Relaxed structures from a DFT study of Cu on Si's site at the Si core of the 90° Shockley partial in SiC (F-43m)

They can include metastable forms and reference structures, such as a clean host or a free molecule. Learned potentials proposed many of the starting structures, and made any amorphous part.

The defect in the dipole's cell (C288CuSi287, charge -1, net moment 2 μB), relaxed in r2SCAN:
576
Lattice="15.0888 -15.1411 0.0158 16.9147 15.1411 -0.0209 0 0 12.3218" pbc="T T T"
C 12.055 -10.415 0.009
Si 13.839 -9.778 0.009
C 8.443 -7.881 0.015
C 13.824 -7.883 0.006
C 19.138 -7.87 0.006
Si 15.61 -7.255 0.007
Si 20.91 -7.258 0.008
C 15.645 -5.363 0.006
C 20.927 -5.38 0.009
Si 22.7 -4.788 0.025
Si 6.602 -4.692 0.008
Si 17.433 -4.735 0.005
C 22.753 -2.9 0.025
C 27.847 -2.915 0.008
C 6.526 -2.805 0.002
C 17.538 -2.844 0.002
Si 2.878 -2.192 0.009
Si 14.031 -2.195 0.002
C 2.619 -0.306 0.03
C 14.291 -0.313 0.002
Si 0.817 0.323 0.002
Si 6.059 0.374 0.005
C 16.278 2.212 -0.001
C 27.268 2.158 0.005
C 11.063 2.351 -0.005
Si 18.078 2.843 -0.005
Si 29.045 2.83 -0.007
Si 12.812 2.899 0.001
C 18.153 4.734 0.001
C 23.549 4.683 0.028
C 12.866 4.766 0.008
C 7.574 4.905 0.008
Si 25.352 5.333 0.004
Si 9.337 5.382 0.001
Si 14.625 5.377 0.004
Si 19.949 5.356 0.005
C 9.348 7.252 0.003
C 14.636 7.256 0.007
C 19.966 7.254 0.002
Si 11.105 7.853 0.023
Si 16.399 7.888 0
Si 21.756 7.89 0.006
C 11.084 9.719 0.05
C 16.364 9.776 -0.004
C 21.732 9.789 -0.005
Si 12.828 10.356 0.007
Si 18.128 10.411 -0.008
C 18.032 12.3 -0.016
Si 14.472 12.909 -0.018
Si 10.901 0.51 0.134
Si 23.544 2.757 0.065
Si 24.523 -2.324 0.171
C 25.057 -0.499 0.607
Si 8.794 0.535 1.158
C 26.591 -0.492 1.316
C 9.412 -2.736 1.446
C 13.053 -12.935 1.545
Si 14.818 -12.295 1.549
C 14.739 -10.406 1.548
C 20.031 -10.36 1.539
Si 16.51 -9.773 1.548
C 11.131 -7.887 1.545
C 16.492 -7.884 1.546
Si 12.931 -7.253 1.547
Si 18.265 -7.252 1.546
C 12.967 -5.352 1.546
C 18.293 -5.368 1.545
C 7.551 -5.298 1.545
Si 20.068 -4.753 1.549
Si 9.369 -4.659 1.506
Si 14.773 -4.729 1.546
C 20.149 -2.867 1.541
C 14.879 -2.836 1.547
Si 16.696 -2.204 1.54
Si 11.335 -2.147 1.524
C 22.172 -0.381 1.49
C 16.936 -0.317 1.526
Si 18.76 0.312 1.499
Si 30.176 0.313 1.51
C 3.259 2.234 1.539
C 13.647 2.221 1.54
C 18.961 2.2 1.529
Si 20.794 2.805 1.534
Si 5.001 2.909 1.512
Si 10.182 2.95 1.53
Si 15.421 2.85 1.54
C 15.495 4.738 1.544
C 20.846 4.71 1.543
C 26.244 4.667 1.538
C 10.223 4.8 1.549
Si 6.7 5.411 1.524
Si 11.986 5.38 1.549
Si 17.273 5.369 1.541
C 17.291 7.26 1.541
C 22.668 7.253 1.548
Si 13.747 7.873 1.549
Si 19.071 7.892 1.54
C 13.715 9.751 1.55
C 19.041 9.788 1.535
Si 15.463 10.396 1.537
Si 20.822 10.434 1.533
C 15.372 12.282 1.524
Si 17.111 12.932 1.522
C 16.888 14.822 1.516
Si 11.133 -9.803 1.551
C 21.768 -7.862 1.559
Si 23.543 -7.294 1.554
Si 7.545 -7.229 1.558
C 23.543 -5.442 1.563
Si 25.291 -4.838 1.627
C 3.826 -2.813 1.553
Si 21.924 -2.272 1.555
Si 26.966 -2.329 1.555
Si 5.614 -2.14 1.565
C 5.345 -0.259 1.609
C 11.749 -0.297 1.584
Si 13.493 0.331 1.556
Si 3.492 0.351 1.559
C 8.466 2.309 1.567
Si 26.27 2.728 1.551
Si 22.654 5.33 1.567
C 11.991 7.245 1.56
C 25.264 -2.993 1.717
C 24.384 2.108 1.657
Si 23.92 0.232 1.87
C 9.089 -0.28 2.888
Si 8.603 -2.101 3.017
C 29.278 -0.335 3.01
Si 21.34 0.269 3.019
Si 27.403 0.265 2.963
Si 7.578 2.955 3.024
C 15.713 -12.926 3.089
Si 17.466 -12.285 3.093
C 12.051 -10.422 3.088
C 17.393 -10.4 3.09
Si 13.836 -9.782 3.087
Si 19.152 -9.76 3.084
C 8.443 -7.884 3.095
C 13.824 -7.887 3.085
C 19.129 -7.885 3.089
Si 15.61 -7.256 3.085
Si 20.892 -7.265 3.091
Si 10.238 -7.23 3.082
C 15.646 -5.366 3.084
C 20.9 -5.407 3.093
C 10.258 -5.304 3.068
Si 22.668 -4.845 3.095
Si 12.082 -4.702 3.085
Si 17.432 -4.735 3.085
Si 6.654 -4.635 3.091
C 22.676 -3.017 3.092
C 27.849 -2.902 3.103
C 12.165 -2.805 3.093
C 17.535 -2.847 3.081
C 6.647 -2.672 3.089
Si 2.869 -2.195 3.085
Si 14.023 -2.189 3.089
Si 19.325 -2.223 3.079
C 2.626 -0.305 3.082
C 14.295 -0.307 3.108
C 19.546 -0.333 3.057
Si 0.827 0.324 3.068
Si 16.101 0.325 3.085
Si 10.858 0.352 3.087
C 11.025 2.239 3.067
C 16.286 2.213 3.078
C 21.658 2.158 3.097
C 27.243 2.164 3.064
C 5.819 2.357 3.075
Si 18.085 2.842 3.073
Si 29.034 2.819 3.059
Si 12.79 2.855 3.079
C 12.849 4.737 3.087
C 18.159 4.736 3.079
C 23.546 4.682 3.128
C 7.576 4.811 3.062
Si 25.353 5.329 3.086
Si 9.339 5.399 3.08
Si 14.617 5.363 3.084
Si 19.956 5.359 3.083
C 14.63 7.245 3.087
C 9.338 7.255 3.088
C 19.977 7.265 3.08
Si 11.105 7.846 3.104
Si 16.395 7.883 3.082
Si 21.772 7.907 3.084
C 11.091 9.701 3.132
C 16.36 9.771 3.077
C 21.763 9.829 3.074
Si 12.826 10.358 3.095
Si 18.125 10.408 3.073
C 18.026 12.297 3.063
Si 14.466 12.917 3.055
Si 6.017 0.509 3.21
Si 23.533 2.758 3.185
Si 24.357 -2.348 3.269
C 23.844 -0.512 3.733
Si 8.107 0.518 4.245
C 22.304 -0.501 4.406
C 26.734 -0.38 4.548
C 13.037 -12.938 4.622
Si 14.808 -12.3 4.627
C 14.733 -10.409 4.629
C 20.026 -10.361 4.636
Si 11.151 -9.781 4.628
Si 16.505 -9.774 4.628
C 11.141 -7.875 4.621
C 16.487 -7.886 4.628
C 21.774 -7.874 4.63
Si 18.258 -7.255 4.627
Si 23.545 -7.285 4.642
Si 7.545 -7.231 4.635
Si 12.937 -7.248 4.624
C 12.973 -5.353 4.62
C 18.286 -5.373 4.627
C 23.543 -5.427 4.648
C 7.55 -5.303 4.63
Si 20.059 -4.763 4.629
Si 9.366 -4.663 4.62
Si 14.776 -4.729 4.624
C 20.134 -2.888 4.624
C 3.807 -2.832 4.621
C 14.886 -2.84 4.623
C 9.404 -2.738 4.615
Si 21.906 -2.328 4.614
Si 26.96 -2.273 4.633
Si 11.295 -2.152 4.648
Si 16.698 -2.204 4.621
Si 5.576 -2.143 4.624
C 16.939 -0.318 4.62
Si 3.421 0.336 4.643
Si 13.434 0.341 4.645
Si 18.741 0.316 4.603
Si 30.154 0.309 4.569
C 3.25 2.23 4.623
C 13.642 2.222 4.622
C 18.949 2.206 4.617
C 8.435 2.324 4.562
Si 15.423 2.847 4.618
Si 20.775 2.82 4.621
Si 26.339 2.807 4.637
Si 4.977 2.91 4.62
Si 10.191 2.899 4.6
C 15.494 4.735 4.623
C 20.84 4.721 4.627
C 26.279 4.711 4.621
C 10.215 4.768 4.615
Si 22.647 5.342 4.649
Si 6.697 5.403 4.603
Si 11.981 5.368 4.629
Si 17.274 5.365 4.62
C 11.987 7.236 4.641
C 17.29 7.256 4.621
C 22.664 7.259 4.629
Si 13.746 7.866 4.629
Si 19.069 7.887 4.62
C 13.716 9.742 4.629
C 19.037 9.78 4.613
Si 15.462 10.396 4.616
Si 20.815 10.423 4.612
C 15.37 12.286 4.602
Si 17.111 12.933 4.6
C 16.889 14.824 4.581
Si 25.3 -4.828 4.686
C 25.278 -2.974 4.741
C 5.163 -0.284 4.676
C 11.577 -0.27 4.689
C 24.557 2.142 4.741
Si 24.989 0.259 4.955
C 7.824 -0.291 5.952
Si 21.512 0.26 6.05
C 10.274 -5.334 6.146
Si 8.319 -2.139 6.087
C 19.633 -0.336 6.104
C 29.361 -0.339 6.125
Si 27.568 0.263 6.081
C 21.69 2.159 6.138
C 5.87 2.255 6.141
Si 7.588 2.932 6.098
C 7.575 4.792 6.136
C 18.03 12.298 6.145
Si 14.471 12.907 6.143
C 15.706 -12.927 6.169
Si 17.458 -12.285 6.172
C 12.054 -10.415 6.17
C 17.392 -10.397 6.17
Si 13.837 -9.778 6.17
Si 19.148 -9.744 6.167
C 8.443 -7.883 6.176
C 13.823 -7.883 6.167
C 19.135 -7.868 6.168
Si 15.608 -7.254 6.168
Si 20.906 -7.255 6.169
Si 10.243 -7.242 6.162
C 15.644 -5.362 6.167
C 20.926 -5.379 6.172
Si 22.699 -4.788 6.187
Si 6.601 -4.695 6.169
Si 12.091 -4.715 6.16
Si 17.432 -4.733 6.167
C 22.753 -2.9 6.187
C 27.845 -2.917 6.169
C 6.523 -2.807 6.162
C 12.196 -2.825 6.158
C 17.538 -2.843 6.163
Si 2.875 -2.194 6.169
Si 14.032 -2.196 6.162
Si 19.336 -2.219 6.156
C 2.613 -0.309 6.189
C 14.295 -0.314 6.162
Si 0.811 0.322 6.163
Si 16.092 0.324 6.152
Si 6.051 0.361 6.172
C 16.282 2.212 6.159
C 27.267 2.158 6.166
C 11.076 2.345 6.153
Si 18.08 2.843 6.156
Si 23.544 2.757 6.226
Si 29.044 2.83 6.154
Si 12.825 2.897 6.161
C 18.154 4.734 6.162
C 23.549 4.683 6.189
C 12.868 4.764 6.169
Si 25.352 5.332 6.165
Si 9.341 5.383 6.154
Si 14.628 5.377 6.165
Si 19.949 5.356 6.166
C 9.338 7.241 6.162
C 14.636 7.256 6.168
C 19.966 7.253 6.163
Si 11.102 7.849 6.183
Si 16.399 7.888 6.162
Si 21.756 7.889 6.167
C 11.081 9.714 6.21
C 16.363 9.775 6.157
C 21.73 9.788 6.155
Si 12.826 10.354 6.168
Si 18.127 10.41 6.153
Si 24.523 -2.325 6.333
Si 10.915 0.501 6.293
C 25.056 -0.5 6.768
Si 8.812 0.502 7.314
C 26.591 -0.494 7.477
C 9.412 -2.748 7.599
C 8.449 2.315 7.598
C 13.051 -12.935 7.706
Si 14.814 -12.296 7.71
C 14.737 -10.406 7.709
C 20.029 -10.369 7.694
Si 11.132 -9.804 7.712
Si 16.508 -9.772 7.71
C 11.131 -7.888 7.707
C 16.49 -7.884 7.708
C 21.774 -7.883 7.704
Si 12.931 -7.253 7.708
Si 18.262 -7.252 7.709
Si 23.545 -7.298 7.717
Si 7.545 -7.231 7.718
C 12.967 -5.353 7.707
C 18.291 -5.368 7.707
C 23.541 -5.447 7.723
C 7.55 -5.301 7.705
Si 20.066 -4.753 7.71
Si 9.369 -4.666 7.663
Si 14.772 -4.728 7.708
C 20.149 -2.867 7.703
C 3.823 -2.816 7.713
C 14.879 -2.836 7.709
Si 21.924 -2.273 7.716
Si 26.965 -2.33 7.717
Si 11.336 -2.151 7.684
Si 16.695 -2.203 7.701
Si 5.61 -2.145 7.724
C 22.171 -0.381 7.651
C 11.758 -0.301 7.745
C 16.936 -0.317 7.688
Si 3.481 0.342 7.721
Si 13.498 0.329 7.718
Si 18.759 0.312 7.661
Si 30.175 0.312 7.671
C 3.257 2.228 7.69
C 13.654 2.22 7.7
C 18.961 2.201 7.691
Si 26.269 2.728 7.713
Si 15.426 2.85 7.702
Si 20.794 2.805 7.695
Si 4.984 2.899 7.677
Si 10.197 2.94 7.685
C 15.496 4.737 7.705
C 20.846 4.71 7.704
C 26.244 4.666 7.699
C 10.218 4.792 7.704
Si 22.654 5.33 7.728
Si 6.698 5.396 7.68
Si 11.985 5.377 7.709
Si 17.273 5.368 7.703
C 11.988 7.242 7.72
C 17.29 7.26 7.702
C 22.667 7.252 7.709
Si 13.745 7.871 7.71
Si 19.07 7.891 7.701
C 13.713 9.749 7.711
C 19.04 9.786 7.696
Si 15.462 10.395 7.698
Si 20.82 10.431 7.695
C 15.37 12.28 7.685
Si 17.11 12.931 7.683
C 16.887 14.821 7.678
Si 25.29 -4.841 7.789
C 5.33 -0.263 7.764
C 24.383 2.108 7.818
C 25.263 -2.996 7.877
Si 23.92 0.232 8.031
C 9.098 -0.306 9.026
Si 27.403 0.264 9.125
C 15.712 -12.926 9.247
C 12.051 -10.422 9.249
C 17.395 -10.402 9.248
Si 13.836 -9.782 9.249
Si 19.154 -9.765 9.248
C 13.824 -7.887 9.247
C 19.131 -7.889 9.246
Si 15.609 -7.256 9.248
Si 20.896 -7.277 9.247
Si 10.238 -7.231 9.243
C 15.646 -5.365 9.246
C 20.902 -5.415 9.248
C 10.258 -5.306 9.229
Si 12.081 -4.703 9.246
Si 17.432 -4.735 9.246
C 17.535 -2.847 9.242
C 6.647 -2.676 9.246
Si 2.869 -2.197 9.248
Si 19.325 -2.223 9.24
Si 8.606 -2.113 9.17
C 2.624 -0.308 9.246
C 19.546 -0.334 9.219
C 29.278 -0.336 9.171
Si 0.826 0.323 9.23
Si 10.857 0.348 9.246
Si 16.101 0.325 9.247
Si 21.34 0.269 9.181
C 11.028 2.236 9.215
C 16.285 2.213 9.241
C 27.243 2.164 9.226
C 5.822 2.342 9.217
Si 18.085 2.842 9.236
Si 29.034 2.819 9.221
Si 7.589 2.926 9.164
Si 12.789 2.853 9.235
C 12.846 4.735 9.247
C 18.159 4.736 9.24
C 7.578 4.791 9.208
Si 25.352 5.329 9.247
Si 9.336 5.389 9.244
Si 14.614 5.362 9.245
Si 19.955 5.359 9.244
C 9.337 7.249 9.248
C 14.629 7.244 9.247
C 19.976 7.264 9.241
Si 16.394 7.882 9.242
Si 21.771 7.906 9.245
C 16.36 9.77 9.238
C 21.762 9.827 9.235
Si 18.124 10.407 9.234
C 18.026 12.295 9.224
Si 14.465 12.916 9.217
Si 17.466 -12.287 9.251
C 8.442 -7.885 9.256
Si 22.669 -4.848 9.257
Si 6.653 -4.637 9.251
C 22.676 -3.02 9.252
C 27.848 -2.903 9.264
C 12.164 -2.805 9.255
Si 14.022 -2.189 9.251
C 14.295 -0.306 9.272
C 21.658 2.157 9.258
Si 23.533 2.758 9.347
C 23.546 4.682 9.289
Si 11.104 7.842 9.267
C 11.09 9.698 9.293
Si 12.825 10.356 9.257
Si 24.357 -2.349 9.43
Si 6.016 0.494 9.365
C 23.844 -0.513 9.893
Si 8.114 0.502 10.379
C 22.304 -0.502 10.566
C 8.476 2.256 10.585
C 26.734 -0.38 10.709
Si 30.156 0.31 10.731
C 16.89 14.825 10.744
C 13.039 -12.938 10.783
Si 14.812 -12.301 10.788
C 14.735 -10.409 10.79
C 20.03 -10.367 10.793
Si 11.151 -9.781 10.79
Si 16.508 -9.776 10.79
C 11.141 -7.874 10.783
C 16.489 -7.887 10.788
C 21.776 -7.879 10.784
Si 18.262 -7.257 10.787
Si 23.546 -7.289 10.806
Si 7.544 -7.231 10.796
Si 12.936 -7.248 10.786
C 12.972 -5.352 10.782
C 18.287 -5.376 10.787
C 23.544 -5.429 10.809
C 7.55 -5.303 10.791
Si 20.061 -4.768 10.787
Si 25.3 -4.828 10.847
Si 9.366 -4.662 10.781
Si 14.775 -4.729 10.785
C 20.135 -2.892 10.783
C 3.808 -2.834 10.782
C 14.885 -2.84 10.785
C 9.404 -2.74 10.775
Si 21.906 -2.329 10.774
Si 26.96 -2.273 10.794
Si 11.292 -2.151 10.809
Si 16.697 -2.204 10.783
Si 5.579 -2.144 10.784
C 5.166 -0.292 10.834
C 16.938 -0.318 10.783
Si 3.428 0.339 10.804
Si 13.428 0.342 10.807
Si 18.74 0.316 10.765
C 3.251 2.23 10.774
C 13.635 2.222 10.784
C 18.949 2.206 10.779
Si 15.418 2.847 10.78
Si 20.774 2.82 10.783
Si 26.34 2.807 10.798
Si 4.998 2.903 10.779
Si 10.166 2.889 10.757
C 15.492 4.735 10.784
C 20.839 4.721 10.788
C 26.279 4.712 10.782
C 10.209 4.762 10.777
Si 22.647 5.342 10.81
Si 6.707 5.38 10.773
Si 11.973 5.364 10.791
Si 17.272 5.365 10.781
C 11.987 7.234 10.802
C 17.289 7.256 10.781
C 22.664 7.259 10.79
Si 13.745 7.865 10.789
Si 19.069 7.887 10.781
C 13.716 9.741 10.79
C 19.036 9.78 10.774
Si 15.462 10.396 10.777
Si 20.815 10.423 10.773
C 15.37 12.287 10.763
Si 17.112 12.933 10.762
C 25.278 -2.974 10.902
C 11.57 -0.268 10.852
C 24.557 2.142 10.902
Si 24.989 0.259 11.115
C 7.837 -0.288 12.106
Si 8.322 -2.132 12.25
Si 21.512 0.26 12.21
Si 27.568 0.264 12.242
Cu 7.644 2.945 12.223
C 15.711 -12.926 12.33
Si 17.468 -12.286 12.332
C 17.397 -10.397 12.33
Si 19.157 -9.748 12.327
Si 10.242 -7.239 12.324
C 10.273 -5.329 12.31
Si 12.09 -4.713 12.322
C 12.194 -2.822 12.32
Si 19.337 -2.221 12.315
C 19.634 -0.337 12.264
C 29.362 -0.338 12.286
Si 16.089 0.324 12.313
C 5.786 2.217 12.304
C 21.69 2.159 12.299
